Calculated properties

## zinc blende MnN, (110) in-plane biaxial strain of -2%
DFT (PBEsol) results
remark: doubtful
density of states within about 0.2 eV of the Fermi level: 0.592 states/eV per atom

## WTi3Si4 (Pm, #6)
r2SCAN meta-GGA results
density of states within about 0.2 eV of the Fermi level: 0.519 states/eV per atom

## NbSSe, sheet, +3% in-plane uniaxial strain perpendicular to the shortest lattice vector
DFT (PBEsol) results
density of states within about 0.2 eV of the Fermi level: 0.907 states/eV per atom
energy relative to the unstrained cell: 7.650 meV/atom
uniaxial stress, positive in tension: 2.638 N/m

## SnSi2 (Fm-3m, #225)
DFT-LDA results
density of states within about 0.2 eV of the Fermi level: 0.584 states/eV per atom
mean Fermi velocity: 11.02 10⁵ m/s

## Hf3Cu4Ge2 (P-62m, #189), +1.2% uniaxial strain parallel to [11-20]
DFT-LDA results
density of states within about 0.2 eV of the Fermi level: 0.330 states/eV per atom
energy relative to the unstrained cell: 1.277 meV/atom
uniaxial stress, positive in tension: 2.167 GPa

## Ti3Mn3InAs (Amm2, #38)
DFT-LDA results
density of states within about 0.2 eV of the Fermi level: 0.927 states/eV per atom
spin polarisation near the Fermi level: -19.49 %
largest spin moment on one atom: 2.018 μB

## TiPtS2Se2 (P-3m1, #164)
LAK results
density of states within about 0.2 eV of the Fermi level: 0.129 states/eV per atom

## TiTaSi4 (F222), +3% uniaxial strain along [100]
r2SCAN meta-GGA results
density of states within about 0.2 eV of the Fermi level: 0.237 states/eV per atom
energy relative to the unstrained cell: 13.63 meV/atom
uniaxial stress, positive in tension: 9.920 GPa